DFT (PBEsol) gives Cl substituting for S (next to 3 Sn) in a sheet of TaSn2S4Se2 (1 in 12) a density of states within about 0.4 eV of the Fermi level of 0.325 states/eV per atom. PET-OMAD-S (machine-learned potential) predicts that Vac_Ba^{×} (6-fold site) in Ba4MgAg2 [P6_3/mmc] (42-atom cell, from the pure elements) has a formation energy of 0.07 eV. HSE06 hybrid DFT gives a (100) slab of LuScO3 [Pnma] (8.4 Å film) a calculated smallest direct gap of 4.446 eV. SOGGA predicts that Mn substituting for Fe in Fe2AlSi [P4/mmm] (1 in 16) has a density of states within about 0.4 eV of the Fermi level of 0.770 states/eV per atom, a spin polarisation near the Fermi level of -6.83 %, a net spin moment of the cell of 3.281 μB and a largest spin moment on one atom of 2.074 μB. r2SCAN+SOC predicts that Se_Te (site 1 of 3) in ordered Cd0.5Hg0.5S0.25Te0.75 [Pmm2] (1 in 12) (remark: doubtful: it includes the strain energy of another functional's geometry) has a substitution energy of -0.23 eV. DFT (PBEsol) predicts that CoSn2 [I4/mcm] has a density of states within about 0.4 eV of the Fermi level of 0.537 states/eV per atom. HSE06 hybrid DFT gives a (101) slab of ordered Ba2.5Ca0.5Mg2 [P4/mmm] (16.7 Å film) (remark: doubtful: it includes the strain energy of another functional's geometry) a surface energy of 0.48 J/m². DFT (PBEsol) predicts that Ag_Pt in La8RuIrPt2 [P2/m] (1 in 8) has a substitution energy of 2.33 eV. r2SCAN meta-GGA predicts that a (11-20) slab of Y4C2Te [R-3m] (3.7 Å film) has a mean distance to the nearest neighbour of 2.395 Å, a distance between the film's outermost nuclei of 2.964 Å and a shortest distance between two atoms of 2.259 Å. BEEF-vdW gives a (010) surface slab of Ag5Cu (about 8 Å thick ({11-20} on the underlying hexagonal axes)) a density of states within about 0.2 eV of the Fermi level of 0.283 states/eV per atom. DFT (PBEsol) predicts that PtRh3Ni2Al6 [I4mm] has a volume of 12.9 Å³ per atom. DFT (PBEsol) predicts that Vac_F^{×} in RbFeGaF6 [P312] (27-atom cell, from the pure elements) has a formation energy of 4.45 eV. DFT (PBEsol) predicts that Ta6PdPt [Pm-3] (remark: doubtful: the average over energy may be far from the value at the Fermi level itself, and can even change the other way) has a density of states within about 0.4 eV of the Fermi level of 0.966 states/eV per atom. PBEsol+DMFT gives Pt substituting for Fe (next to 8 Fe) in Fe3Ge [Fm-3m] (4.17% Pt) a largest lasting moment of a d shell in the paramagnet of 2.351 μB and a largest instantaneous moment of a d shell of 2.611 μB. SCAN+rVV10 gives Ti_Hf in MgHf2Ni9 [P4/mmm] (1 in 8) a density of states within about 0.4 eV of the Fermi level of 0.573 states/eV per atom, a spin polarisation near the Fermi level of -36.99 %, a net spin moment of the cell of 5.098 μB and a largest spin moment on one atom of 0.543 μB. DFT (PBEsol) predicts that a (110) slab of HgTl [Pm-3m] (5.3 Å film) has a surface energy of 0.34 J/m². GW (G₀W₀@PBEsol) predicts that a (11-20) slab of SrLaAsS [R3m] (8.6 Å film) has a calculated band gap of 2.05 eV. PBEsol+DMFT gives Ni7PdSe8 [P-3m1] a calculated band gap of 0.00 eV. HISS+SOC gives a (100) slab of ordered Sn0.25Si0.75 [Pmmn] (10.1 Å film, hydrogen-capped) a calculated smallest direct gap of 1.980 eV. HSE06 hybrid DFT predicts that a (110) slab of YAgCu [I4mm] (12.5 Å film) has a density of states within about 0.2 eV of the Fermi level of 0.385 states/eV per atom. DFT-LDA predicts that a (001) slab of MgAgF4 [P2_1/c] (10.8 Å film) has a density of states within about 0.2 eV of the Fermi level of 0.663 states/eV per atom. HSEsol predicts that a (110) surface slab of Zr4N (about 11 Å thick, with Ti for the outermost Zr) has a magnetic moment of 0.34 μB per atom. HLE17 gives a (110) slab of Sr2AuSb [Fm-3m] (13.7 Å film) an electron affinity of 3.09 eV. PET-OMat-S (machine-learned potential) gives Br_Se (site 4 of 4) in Zr3S2Se4 [P3m1] (1 in 16) (remark: doubtful: it includes the strain energy of another functional's geometry) a substitution energy of -0.34 eV.